Simulation summary

tetragonal K2Ba(O2)2 in I4/mmm
functional: G0W0 from HSE06
smallest direct quasiparticle gap from G0W0 on top of HSE06: 2.66 eV
smallest vertical gap relative to the band gap E_g, both from HSE06-based G₀W₀: 0.26 eV